DFT results

marcasite-type CuSe$_2$; r2SCAN; electronic DOS in a window of about ±0.2 eV centered on the Fermi energy 0.488 states/eV per atom
Ti$_2$VMoSi$_4$ [#25]; vdW-DF-cx; mean atomic volume 14.3 Å^3/atom
zinc-blende ZnS, +2% equibiaxial strain in (001); PBEsol; lowest ω$_{opt}$(Γ) (< 0 if imaginary) 269.1 cm^-1; orientationally averaged electronic relative permittivity ε$_r$,∞ 6.087; n$_∞$ (orientational average) 2.467 [measured: unstrained ZnS (sphalerite, F-43m): refractive index = 2.37 (at 589 nm); unstrained ZnS (zincblende, F-43m): electronic permittivity = 5.105 (polycrystal, CVD multispectral grade, high-frequency limit)]
V$_4$AlC$_3$ MAX phase; MACE-MPA-0 (machine-learned potential); heat of formation -0.54 eV/atom
ordered Sn$_{0.375}$Ge$_{0.625}$ [#6], -0.5% equibiaxial strain in (001); PBEsol; electronic DOS in a window of about ±0.2 eV centered on the Fermi energy 0.119 states/eV per atom; strain energy 0.573 meV atom⁻¹; half-trace of the in-plane stress tensor (compression negative) -0.558 GPa
LuPtBi [#215]; PBEsol; theoretical density 12.87 g cm⁻³; average nearest-neighbor distance 2.848 angstrom; lattice parameter a 6.686 angstrom
InGa$_2$AlO$_6$ [#146]; PBE+D3(BJ); heat of formation -2.06 eV/atom
NaInO$_2$ [#166]; PBEsol; m$_e$* 0.27 m_0
MoSeTe [#164], -3.6% equibiaxial strain in (0001); PBE+D3(BJ); mean atomic volume 20.7 Å^3/atom
MgCdZn$_2$O$_4$ [#156], +1.5% equibiaxial strain in (0001); r2SCAN; lattice parameter a 3.363 angstrom; unit cell dimension c 21.40 angstrom; theoretical density 5.252 g cm⁻³; average nearest-neighbor distance 2.008 angstrom; shortest Cd–neighbor distance in the first coordination shell 2.148 angstrom; longest Cd–X distance (X = first-shell neighbor) 2.237 angstrom
CaPb$_3$ [#221]; PBE (remark: doubtful: the k-mesh, or the interpolation on it, may be too coarse); electronic DOS in a window of about ±0.2 eV centered on the Fermi energy 0.506 states/eV per atom; average electron speed at the Fermi level 4.814 10⁵ m/s
ordered Ge$_{2.5}$Si$_{0.5}$N$_4$ [#6]; PBE; mean atomic volume 12.3 Å^3/atom
Ge$_2$Sb$_2$Te$_5$ [#2], P$\bar{1}$ atomic arrangement with 61% mixed pairs; PBE; relative energy vs. Cm ordering 16.63 meV atom⁻¹
ordered MoS$_{1.5}$Se$_{0.5}$ [#11]; HSE06; calculated direct band gap 1.884 eV
ordered Sc$_{0.5}$Al$_{0.5}$N [#123]; PBEsol; lattice parameter a 3.034 angstrom; unit cell dimension c 4.310 angstrom; theoretical density 4.182 g cm⁻³; average nearest-neighbor distance 2.146 angstrom
Hg$_6$ZnS$_7$ [#119]; LDA; lattice parameter a 4.056 angstrom; unit cell dimension c 40.62 angstrom; theoretical density 7.423 g cm⁻³; average nearest-neighbor distance 2.482 angstrom; shortest Zn–neighbor distance in the first coordination shell 2.341 angstrom; longest Zn–X distance (X = first-shell neighbor) 2.341 angstrom